Calculated properties

cubic Os<sub>2</sub>BaO<sub>6</sub> (No. 225) by r²SCAN -> largest atomic moment 0.95 μB, magnetisation 0.00 T
KFeMoO5 (Pnna) by r²SCAN -> largest atomic moment 3.46 μB, magnetisation 0.00 T, lead of parallel spins over the best other order -375.9 meV per magnetic atom
In2V2Te5 (P3m1) by r²SCAN+rVV10 (remark: the magnetic order is undecided) -> largest atomic moment 2.50 μB, magnetisation 0.00 T, size of the spin polarisation at Fermi level 0.00 %, lead of parallel spins over the best other order -31 meV per magnetic atom
monoclinic Ba<sub>5</sub>CAs<sub>2</sub> (No. 4) by r²SCAN (remark: the magnetic order is undecided) -> largest atomic moment 0.11 μB, magnetisation 0.03 T